| crystal | system | theory | remark | overall reaction energy per atom removed [eV] |
|---|---|---|---|---|
| F-covered monoclinic ZrO₂(-111), 18.0 F atoms/nm² | reaction Zr* + 4 F* + 4 HNMe2(g) → Zr vacancy + Zr(NMe2)4(g) + 4 HF(g) at a top Zr atom (originally bonded to 6 F; already out on the surface, 6.4 Å from its lattice site), rebuilt surface structure, A_cell = 1.33 nm² | r2SCAN+rVV10 | this method missed its lab check on which materials etch; the surface has many rebuilt forms, and lower ones may exist; the surface is metastable, as it has a lower form | 7.45 |